DFT results

B3LYP-D4/C-PCM predicts that the first transition state in the aqueous cleavage of the Si-H bond of Si(OSiH3)3-H (a cluster model of silicon's native oxide) by HF with acetic acid (3 further explicit waters, etchant at 1 mol/L, its parts already together, associative path; at this point: Si-F forms) has a silicon–hydrogen separation along the bond to the leaving group of 1.459 Å, an imaginary-mode frequency νi (magnitude) of 110 1/cm, an interatomic distance r(Si-F) for the developing bond of 2.295 Å and an angle between the forming bond and the leaving-group bond of 74 degrees.
ωB97X-D3(BJ) gives gaseous SiH2(SMe2)⁺ (doublet, cation of: (dimethyl sulfide)dihydridosilicon) a center–ligand internuclear distance R(Si–H) of 1.479 Å, a d(Si–S) of 2.218 Å, a hydrogen–silicon–hydrogen angle of 116 degrees and a bond angle ∠(H–Si–S) of 103 degrees.
B3LYP-D4/C-PCM gives the transition state in the aqueous oxidation of the Si-H bond of SiH3-H by H2O2 (3 further explicit waters, etchant at 1 mol/L, one-step oxidation; at this point: Si-O forms, H-O forms, Si-H breaks and O-O breaks) a silicon–hydrogen separation along the bond to the leaving group of 1.559 Å, an imaginary-mode frequency νi (magnitude) of 663 1/cm, an interatomic distance r(Si-O) for the developing bond of 1.853 Å and an angle between the forming bond and the leaving-group bond of 62 degrees.
ωB97X-D3(BJ) predicts that the gas-phase insertion transition state [SiH2Cl2···SiCl2]‡ leading to SiHCl2SiHCl2 (singlet pathway) has a d(Si–H) of the breaking bond of 1.71 Å, a Si-H Mayer bond order (breaking bond) of 0.46, a d(Si–Si) of the forming bond of 2.33 Å, a MBO of the forming Si–Si bond of 0.80, a Si···H separation in the nascent bond of 1.78 Å and a Mayer bond order (MBO) of the Si–H bond being formed of 0.46.
ωB97X-D3(BJ) predicts that the encounter complex of Ru(CH2CHCH2)2 and SiH2Cl2 en route to the oxidative-addition product RuH(CH2CHCH2)2(SiHCl2) in the gas phase (singlet state) has a r_Si–H (bond cleaved in the reaction) of 1.49 Å, a MBO of the Si–H bond that breaks in the reaction of 0.92, a Ru–Si separation for the bond created by the reaction of 2.33 Å, a Mayer bond order of the new Ru–Si bond made by the reaction of 0.85, a Ru–H separation for the bond created by the reaction of 3.13 Å and a Mayer bond order of the new Ru–H bond made by the reaction of 0.03.
PBE0-D3(BJ) predicts that gaseous SiH2(CO) has a d_Si-H (central atom-ligand bond) of 1.514 Å, a d_Si-C (central atom-ligand bond) of 1.867 Å, an IAO partial charge of the central Si atom of 0.08 e and a q_Bader(Si), central atom of 1.58 e.
B3LYP-D4/C-PCM predicts that the first transition state in the aqueous cleavage of the Si-H bond of SiH(SiH3)2-H (a cluster model of silicon) by water (4 further explicit waters, in pure water, associative path; at this point: Si-O forms and 2 H transfers) has a silicon–hydrogen separation along the bond to the leaving group of 1.495 Å, an imaginary-mode frequency νi (magnitude) of 715 1/cm, an interatomic distance r(Si-O) for the developing bond of 1.988 Å and an angle between the forming bond and the leaving-group bond of 87 degrees.
B3LYP-D4/C-PCM predicts that the second intermediate in the aqueous cleavage of the Si-H bond of Si-H on the dimer of a nine-atom cage cut from Si(100) and capped with H (a cluster model of silicon) by OH⁻ (3 further explicit waters, etchant at 1 mol/L, associative path; at this point: with the bond broken and a new group on the center) has a silicon–hydrogen separation along the bond to the leaving group of 3.410 Å, an interatomic distance between Si and O in the new bond of 1.654 Å and an angle between the newly bound group and the leaving group at the reaction center of 37 degrees.
ωB97X-D3(BJ) predicts that gaseous SiHI2 (name: diiodosilyl radical) has a d(Si–H) of 1.485 Å, a center–ligand internuclear distance R(Si–I) of 2.410 Å, a bond angle ∠(H–Si–I) of 108 degrees and an iodine–silicon–iodine angle of 112 degrees.
B3LYP-D4/C-PCM gives aqueous SiH2(SiH3)-H (before any attack on the bond shown by the dash) a silicon–hydrogen separation along the bond to the leaving group of 1.487 Å.
ωB97X-D3(BJ) predicts that the reactant complex of the gas-phase oxidative addition Ru(chd)(CO)2 + SiH2Cl2 → RuH(SiHCl2)(chd)(CO)2 (singlet; chd: 1,3-cyclohexadiene) has a r_Si–H (bond cleaved in the reaction) of 1.47 Å, a MBO of the Si–H bond that breaks in the reaction of 0.95, a Ru–Si separation for the bond created by the reaction of 3.29 Å, a Mayer bond order of the new Ru–Si bond made by the reaction of 0.07, a Ru–H separation for the bond created by the reaction of 3.39 Å and a Mayer bond order of the new Ru–H bond made by the reaction of 0.00.
ωB97X-D3(BJ) predicts that an intermediate complex in the gas-phase oxidative addition reaction of RhCl(PF3) with SiH4 yielding RhH(SiH3)Cl(PF3) (triplet, both the breaking and the forming bonds present) has a r_Si–H (bond cleaved in the reaction) of 1.56 Å, a MBO of the Si–H bond that breaks in the reaction of 0.72, a Rh–Si separation for the bond created by the reaction of 2.38 Å, a Mayer bond order of the new Rh–Si bond made by the reaction of 0.58, a Rh–H separation for the bond created by the reaction of 1.90 Å and a Mayer bond order of the new Rh–H bond made by the reaction of 0.27.
B3LYP-D4/C-PCM predicts that the first intermediate in the aqueous cleavage of the Si-H bond of SiH2(SiH3)-H (a cluster model of silicon) by OH⁻ (3 further explicit waters, etchant at 1 mol/L, associative path; at this point: adduct) has a silicon–hydrogen separation along the bond to the leaving group of 1.498 Å, an interatomic distance between Si and O in the new bond of 1.915 Å and an angle between the newly bound group and the leaving group at the reaction center of 85 degrees.
ωB97X-D3(BJ) gives the bimolecular oxidative-addition reaction between Ru(C6H6)(g) and SiH2Cl2(g) producing RuH(SiHCl2)(C6H6)(g) an internuclear distance R(Si-H) of the ruptured bond in the reaction product of 2.23 Å, a Mayer bond order (MBO) of the cleaved Si–H bond in the product of 0.17, a length of the newly formed Ru–Si bond in the product of 2.22 Å, a Mayer bond order of the product's new ruthenium–silicon bond of 0.98, a length of the newly formed Ru–H bond in the product of 1.61 Å and a Mayer bond order of the product's new ruthenium–hydrogen bond of 0.76.
ωB97X-D3(BJ) gives the transition state for the gas-phase addition reaction OsO4 + SiH4 → OsH(O)3(SiH3O) (singlet pathway) a d(Si–H) of the breaking bond of 1.67 Å, a Si-H Mayer bond order (breaking bond) of 0.52, an Os···H separation in the nascent bond of 1.87 Å, a Mayer bond order (MBO) of the Os–H bond being formed of 0.37, a Si···O separation in the nascent bond of 1.90 Å and a Mayer bond order (MBO) of the Si–O bond being formed of 0.57.
ωB97X-D3(BJ) predicts that gaseous SiH2F (name: fluorosilyl radical) has a center–ligand internuclear distance R(Si–H) of 1.488 Å, a d(Si–F) of 1.610 Å, a bond angle ∠(F–Si–H) of 108 degrees and a hydrogen–silicon–hydrogen angle of 111 degrees.
ωB97X-D3(BJ) gives gaseous SiH(OH)⁻ (doublet, anion of: hydrido(hydroxo)silicon) a center–ligand internuclear distance R(Si–H) of 1.545 Å, a d(Si–O) of 1.754 Å and a bond angle ∠(H–Si–O) of 95 degrees.
ωB97X-D3(BJ) predicts that gaseous SiH2Et⁺ (singlet, cation of: ethyldihydridosilicon) has a center–ligand internuclear distance R(Si–H) of 1.466 Å, a center–ligand internuclear distance R(Si–C) of 1.798 Å, a bond angle ∠(C–Si–H) of 120 degrees and a hydrogen–silicon–hydrogen angle of 119 degrees.
ωB97X-D3(BJ) gives the gas-phase abstraction pathway from SiH4 + OH to SiH3 + H2O a d(Si-H) for the reacting bond of reactant 1 of 1.48 Å, a Mayer bond order of the reacting Si-H bond in the first reactant of 0.96 and a Hirshfeld charge q_Si in reactant 1 of 0.29 e.
B3LYP-D4/C-PCM gives the first transition state in the aqueous oxidation of the Si-H bond of SiH(GeH3)F-H (a cluster model of SiGe) by peracetic acid (3 further explicit waters, etchant at 1 mol/L, multistep oxidation; at this point: Si-O forms and H transfer) a silicon–hydrogen separation along the bond to the leaving group of 1.481 Å, an imaginary-mode frequency νi (magnitude) of 214 1/cm, an interatomic distance r(Si-O) for the developing bond of 2.060 Å and an angle between the forming bond and the leaving-group bond of 86 degrees.
ωB97X-D3(BJ) gives gaseous SiH3(CF3)⁺ (doublet, cation of: (trifluoromethyl)silane) (remark: the ion is at best metastable) a center–ligand internuclear distance R(Si–H) of 1.469 Å, a d(Si–C) of 2.385 Å, a bond angle ∠(C–Si–H) of 96 degrees and a hydrogen–silicon–hydrogen angle of 119 degrees.
B3LYP-D4/C-PCM predicts that aqueous-phase Si(GeH3)F2-H (initial state, bond at the dash not yet attacked) has a silicon–hydrogen separation along the bond to the leaving group of 1.476 Å.
ωB97X-D3(BJ) predicts that gaseous SiH2(NH2)⁺ (singlet, cation of: amidodihydridosilicon) has a center–ligand internuclear distance R(Si–H) of 1.464 Å, a d(Si–N) of 1.637 Å, a hydrogen–silicon–hydrogen angle of 124 degrees and a bond angle ∠(H–Si–N) of 118 degrees.
B3LYP-D4/C-PCM gives the first transition state in the aqueous cleavage of the Si-H bond of SiH(SiH3)2-H (a cluster model of silicon) by F⁻ (4 further explicit waters, etchant at 1 mol/L, associative path; at this point: Si-F forms) a silicon–hydrogen separation along the bond to the leaving group of 1.482 Å, an imaginary-mode frequency νi (magnitude) of 56 1/cm, an interatomic distance r(Si-F) for the developing bond of 2.588 Å and an angle between the forming bond and the leaving-group bond of 73 degrees.